Computed values

Crystal & Symmetry & System & Method & Remark & Result \\
\hline
W4Nb3 & #160 & - & r2SCAN+D3(BJ)-ATM+SOC & - & D(E) averaged from about 0.2 eV below to about 0.2 eV above EF 0.500 states/eV per atom \\
SrLi2Te2 & I4/mmm & - & r²SCAN & - & formation enthalpy -1.44 eV atom⁻¹ \\
Ga5PAs3Sb & #44 & - & r2SCAN+D3(BJ)-ATM & - & mean atomic volume 23.1 Å^3/atom \\
CdHgS2 & #156 & +2.4% biaxial strain parallel to (0001), zero out-of-plane strain & LDA (VWN) & - & theoretical bandgap 0.00 eV \\
BaSi2 & #191 & -3% (11-20) biaxial strain & HSE06 & - & D(E) averaged from about 0.2 eV below to about 0.2 eV above EF 0.477 states/eV per atom; mean Fermi velocity ⟨vF⟩ 6.650 10⁵ m/s; mean in-plane stress (negative in compression) -3.148 GPa \\
WSi3C4 & Amm2 & -4.5% biaxial strain in the (001) plane & GFN1-xTB (tight binding) & - & D(E) averaged from about 0.2 eV below to about 0.2 eV above EF 0.077 states/eV per atom; strain-induced change in total energy 42.68 meV atom⁻¹; mean in-plane stress (negative in compression) -13.46 GPa \\
CsKRb2Mg4P4 & #107 & - & HSE06 & - & theoretical bandgap 2.27 eV \\
Co2Zn2Si & #164 & - & PBEsol & without LO-TO splitting & top zone-centre optical mode 404 cm-1 \\
SnCd6S3Te4 & #44 & - & PET-MAD-S 1.6 (machine-learned potential) & - & mean atomic volume 26.6 Å^3/atom \\
MnPtCu2 & #139 & +4.5% [110] uniaxial strain & HSE06 & - & net magnetic moment μ 1.14 μB per atom \\
Cs5AgO2Te & P4/mmm & - & r2SCAN+D4 & - & static k value 9.5 \\
CuPt-ordered GaAlAs2 & #160 & - & HSE06 & - & theoretical bandgap 1.75 eV \\
Hf2S3Te & #6 & - & r²SCAN & doubtful: it includes the strain energy of another functional's geometry & formation enthalpy -1.60 eV atom⁻¹ \\
RbBaAs & F-43m & - & r²SCAN & - & density 3.928 g/cm3; average nearest-neighbor distance 3.445 Å; lattice parameter along the a axis 7.955 Å; average As-site bond length (8 nearest neighbors) 3.445 Å \\
BaPb2SrO4 & #65 & - & mBJ & doubtful & conduction-band effective mass 0.25 m₀ \\
Y2CuZnAs2O2 & P-4m2 & - & HSE06 & - & lowest zone-center optical phonon frequency (negative if imaginary) 56.58 cm-1 \\